* gallium(III) nitride, Mg atom occupying a Ga lattice site adjacent to a Mn atom occupying a Ga lattice site (MgGa–MnGa), charge +1, spin 1, about Cs symmetry, nucleus: Ga with 4 N at 1.93 to 2.02 Å, 3.2 Å from the atom with the most spin, mean of 2 alike: HSE06 (remark: the isotropic part lacks core polarization) isotropic hyperfine parameter a(⁶⁹Ga) 27.4 MHz, ⁶⁹Ga anisotropic hyperfine parameter b (A∥ = a + 2b) 2.00 MHz
* hydroxylated hexagonal La₂O₃(0001) (10.0 OH/nm²), Cl atom (in AlCl; bonded to Al) of the adsorbed product of the step O-H* + O-AlMeCl* → (O)2AlCl* + CH4 (earlier: AlMe2Cl monomer binds at O-H and loses Me as CH4), adsorbed at a surface density of 0.83 × 10¹⁴ per cm²: HSE06 ΔSCF on r2SCAN+rVV10 geometries (remark: its lab check passed, but had no case like this; one of several forms of this termination; the surface is metastable, as it has a lower form; the product may have lower forms; a little less sure, as it converged slowly) E_B(Cl 2p3/2) (adsorbate-free surface E_vac = 0, calibrated to one experimental line) 202.56 eV
* short-circuited TiN(111)/Hf₀.₅Zr₀.₅O₂(001)/TiN(111) capacitor with a polar Pca2_1 film and Ti-terminated electrodes, 8 cation planes thick, ordered alloy, rock-salt TiN strained to fit the film, abrupt single-domain model, polarization counted from cubic fluorite, with Zr in place of all the outermost cations at its top interface, polarized toward the top interface, at the interface that the polarization points away from: r2SCAN+rVV10 (remark: not checked against measurements) vertical distance between the outermost film cations and the electrode's surface plane 2.77 Å, buckling of the first electrode layer 0.16 Å, Bader charge per unit area of the electrode half nearer the interface 6.05 e/nm², mean Bader charge q_Bader of the film's outermost O -1.40 e, greatest out-of-plane protrusion of the film's O atoms past its interfacial cation layer 1.67 Å
* MgZn7Se8 (F-43m), Si on Zn's site, an ordered alloy, on the 24g site with 4 Se neighbours at a mean 2.46 Å: HSE06 Si–Se nearest-neighbour bond length for charge +2 2.31 Å, Si dopant offset from the lattice site at q = +2 0.00 Å, Si–Se nearest-neighbour bond length for charge 0 2.42 Å, Si dopant offset from the lattice site at q = 0 1.53 Å
* H-WTe₂ (one layer) on a polar CuInP₂S₆ monolayer substrate, √3×√3 on 1×1 cells, rotated by 30°, the polar layer strained to fit, the polar layer's dipole away from H-WTe2, which lies on its side without the Cu: rev-vdW-DF2 with spin-orbit coupling (remark: not checked against measurements; rough, as the gap is nearly or fully closed) VBM w.r.t. upper vacuum, at Γ (folded supercell zone) -4.684 eV, contribution of layer 1 from the bottom to the valence band maximum 26 %, contribution of layer 2 from the bottom to the valence band maximum 74 %, E_CBM − E_vac (top-side vacuum, Γ of the supercell BZ) -4.565 eV, layer 1 character of the conduction-band minimum (bottom layer = 1) 63 %, layer 2 character of the conduction-band minimum (bottom layer = 1) 37 %
* amorphous Al₂O₃ film on amorphous SiO₂, O atom (bonded to 1 Si at 1.70 Å and 2 Al at 1.78 to 1.86 Å; 4.0 Å from the defect's centre; 0.6 Å into the amorphous Al2O3 from the interface) at an O vacancy with added 2 H (charge +4; 2.4 Å into the amorphous Al2O3 from the interface) in a stack: HSE06 ΔSCF (remark: atoms' shifts narrowly missed their lab check; one small model of the interface; includes a wider rearrangement of the stack; an unsure alignment; atoms move off their sites; the passivant doesn't stay bonded at the defect) ΔBE(O 1s) vs. the interior mean of defect-free amorphous Al₂O₃ 2.35 eV
* silicon–oxygen bond rupture by HF₂⁻ together with NH₄⁺ in water for the Si(CH₃)(OH)₂–OSi(OH)₃ cluster representing a low-k organosilicate, 3 extra explicit H2O, [preassociated etchant] = 1 M, associative mechanism: r2SCAN-D4/SMD//B3LYP-D4 (remark: this method missed its lab check; in ωB97M-V/SMD it lies below a neighboring minimum, so is no barrier from that side) G(TS4) − G(separated reactants) for Si-O cleavage at 25 °C 41.2 kJ/mol
* clean m-ZrO₂ (1̄11) surface, etch step ClF3(g) → ClF2 (on 1 O) + F (on 1 Zr) (ClF3 breaking its Cl-F bond), computational cell spanning 1.33 nm² in the surface plane: r2SCAN+rVV10 (remark: not checked against measurements; a barrierless path may exist; other bonds change too) activation energy relative to the start of the reaction path 0.01 eV, ΔE‡ measured from the separated reactants -1.50 eV, ΔE‡_rev 0.14 eV, overall E_a (max. rise from any state to a later state) 0.01 eV
* monoclinic hafnium dioxide (#14), Os atom occupying a Hf lattice site (OsHf), charge +1, spin 3/2, about C1 symmetry, nucleus: O with 1 Os at 1.89 Å and 2 Hf at 2.11 to 2.20 Å, 1.89 Å from the atom with the most spin: HSE06 smallest-magnitude principal value of the ¹⁷O hyperfine tensor 5.95 MHz, oxygen-17 hyperfine interaction tensor eigenvalue with the middle absolute value -8.43 MHz, largest-magnitude principal value of the ¹⁷O hyperfine tensor -13.4 MHz, core correction A_1c to the ¹⁷O Fermi-contact hyperfine coupling 7.62 MHz
* thermal ALD of Mo2N on Mo/N-terminated β-Mo2N(001) from Mo(N(CH3)2)4, then H2, then NH3, doses: 10 Pa for 2 s then 100 Pa for 10 s then 100 Pa for 10 s, with 5 s purges: a mean-field microkinetic model on optB88-vdW//rev-vdW-DF2 (worse than guessing on published processes) (remark: this model missed its lab check; the model lacks some of a nitride's states, so a lack of growth may be false; the model has no sink for the precursor's carbon, so any that stays limits growth; saturation is unsure, as dense layers rebuild the surface; self-limited growth, off the film's composition, with solid C favoured) net Mo growth per cycle at 200 °C 0.32 atoms/nm², net N growth per cycle at 200 °C 0.32 atoms/nm², net Mo growth per cycle at 300 °C 0.26 atoms/nm², net N growth per cycle at 300 °C 0.26 atoms/nm², net Mo growth per cycle at 400 °C 0.26 atoms/nm², net N growth per cycle at 400 °C 0.26 atoms/nm²
* amorphous In-Zn oxide (In:Zn = 5:1), O atom (bonded to 4 In; 3.84 Å from the defect) at an O vacancy holding two H (charge 0; as two H on metals; the missing O was bonded to 3 In; nearest metals In at 2.0 Å, In at 2.3 Å, In at 2.5 Å, Zn at 2.9 Å and In at 3.4 Å): HSE06 on r2SCAN geometries (remark: such values missed their lab check; a learned potential made the glass) ¹⁷O C_Q 2.58 MHz
* Ni₅₄Al₃₆N₁₀ with an amorphous structure, melt-quenched, ferromagnetic initial moments, static lattice: r2SCAN + Kubo-Greenwood on PBEsol geometries (remark: the same calculation in PBEsol missed its lab check on glasses; this functional tends to overestimate metals' moments; a learned potential made the glass) channel-resolved ρ_0, spin parallel to the initial moments 300 micro-ohm cm, spin-channel residual resistivity, antiparallel to the starting moments 310 micro-ohm cm